When Si–C bond cleavage by aqueous F⁻ in the low-k organosilicate cluster model Si(OSiH3)3-CH3 (3 added explicit waters, c(etchant) = 1 mol/L, along the associative path) is calculated with ωB97M-V/C-PCM//B3LYP-D4 (remark: this method missed its lab check; the change with temperature is unreliable; B3LYP-D4 and ωB97M-V disagree, so the saddle may be misplaced), the log10 of the pseudo-first-order Eyring rate constant per bond in s⁻¹ at 80 °C and 1 mol/L etchant is -16.3. When single Y adatom on a free-standing pristine InSe monolayer is calculated with RPBE on r2SCAN+rVV10 geometries (remark: not checked against measurements; a lower state that displaces an atom of the sheet isn't counted), the barrier to cross the sheet from its most stable binding site is 2.60 eV. We ran transition-state theory on rev-vdW-DF2//r2SCAN+rVV10 on the reaction Si-H* + RuCpEt(CO)2 → Si-RuEt(CO)2* + CpH (RuCpEt(CO)2 = dicarbonyl(cyclopentadienyl)(ethyl)ruthenium) on H/Si(100)-(2×1) at one H per dimer atom (10 Pa gas pressure, 1.18 nm² cell) (remark: this method missed its lab check on sticking probabilities) and found that its Arrhenius E_a of the reaction from the adsorbed state at 250 °C is 1.70 eV, its log10 of the surface reaction rate constant relative to the adsorbed state, k in s⁻¹, T = 250 °C is -3.1, its base-10 logarithm of the reverse rate coefficient in s⁻¹ at 250 °C is 7.3 and its log10 of the probability of reaction per gas-surface collision at 250 °C is -17.0. We ran r2SCAN-D4/SMD//B3LYP-D4 on the aqueous cleavage of the Ge-H bond of GeH(GeH3)2-H (a cluster model of germanium) by F⁻ (4 further explicit waters, etchant at 1 mol/L, direct path with no adduct) (remark: this method missed its lab check; the change with temperature is unreliable; ωB97M-V's barriers for Ge and SiGe are far above those from measured etch rates) and found that its log10 of the pseudo-first-order Eyring rate constant per bond in s⁻¹ at 80 °C and 1 mol/L etchant is -11.0.